compound & symmetry & system & method & remark & result \\
\hline
YCuOSe & P4/nmm, tetragonal & (100)-oriented surface, film 5.8 angstroms in thickness & HISS & - & electron affinity (EA) 2.65 eV \\
YSiO & R$\bar{3}$m, rhombohedral & (11$\bar{2}$0)-oriented surface, film 3.8 angstroms in thickness & rev-vdW-DF2 & - & electron affinity (EA) 3.47 eV \\
La$_2$Zn$_3$GaGe$_4$ & C222, orthorhombic & substitutional Ba impurity at the La site (Ba$_{La}$), sublattice concentration 1/6 & r²SCAN & - & DOS within ~0.4 eV of E$_F$ 0.284 states/eV per atom \\
Zr$_3$Co$_2$PdAl$_3$ & P31m, trigonal & neutral antisite Pd on the Zr sublattice (Pd$_{Zr}$), supercell size: 27 atoms & r²SCAN & - & DOS within ~0.4 eV of E$_F$ 0.626 states/eV per atom \\
Ta$_6$Co$_7$ mu phase & - & - & MACE-MPA-0 (machine-learned potential) & without LO-TO splitting & ω$_{max}$(Γ) 283 1/cm \\
BeGeSb$_2$ & I$\bar{4}$2d, tetragonal & (110)-oriented surface, film 4.1 angstroms in thickness & HSE & - & calculated band-gap energy 1.01 eV \\
tetragonal TmNi2P2 & I4/mmm & (100) slab, t_film = 3.8 Å & GGA-PBEsol & - & specific surface energy 1.63 J m⁻² \\
FrLiZnPo$_2$ & I$\bar{4}$m2, tetragonal & (100)-oriented surface, film 9.1 angstroms in thickness & GGA-PBEsol & - & specific surface energy 0.29 J m⁻² \\
Zr$_2$PdAl & P4/mmm, tetragonal & (110)-oriented surface, film 4.2 angstroms in thickness & GGA-PBEsol & - & calculated band-gap energy 0.00 eV \\
Ba$_3$YHf$_2$O$_9$ & P$\bar{3}$m1, trigonal & - & r2SCAN+rVV10 & - & DOS within ~0.4 eV of E$_F$ 0.686 states/eV per atom \\
Ni$_6$TiSiGe$_3$ & P$\bar{6}$m2, hexagonal & - & r2SCAN-L & doubtful: it includes the strain energy of another functional's geometry & mixing enthalpy with respect to P$\bar{6}$m2 Ni$_6$TiGe$_4$ and P$\bar{6}$m2 Ni$_6$TiSi$_4$ -17.36 meV per atom \\
CuAlF$_6$ & R$\bar{3}$, rhombohedral & (11$\bar{2}$0)-oriented surface, film 9.7 angstroms in thickness & HSE & - & electron affinity (EA) 9.29 eV \\